Calculated properties

ScSn<sub>3</sub> (space group Cmcm, orthorhombic) / DFT-r2SCAN / E<sub>form</sub> -0.33 eV atom⁻¹
Ru2FeSi (space group Fm-3m) / DFT-r2SCAN / maximum on-site magnetic moment 3.21 μ_B / volume magnetization μ<sub>0M</sub> 0.94 T / abs((N_↑ − N_↓)/(N_↑ + N_↓)) at E<sub>F</sub> 80 % / FM stabilisation energy against the most favourable competing order 107 meV per magnetic atom [experiment: ordered moment 3.7 μB (Heusler, L21/B2, for Fe, 4.2 K)]
Cu<sub>7</sub>Ge (space group Fm-3m, cubic), O interstitial / DFT-r2SCAN / single-atom oxygen binding energy in the host -0.03 eV / ΔV<sub>rel</sub>(O_i) 12.3 Å³ / change in total magnetic moment of the cell on adding one O atom 0.00 μ_B
As<sub>2</sub>Se (space group P-3m1, trigonal) / r2SCAN+D4 / volume 23.0 Å³/atom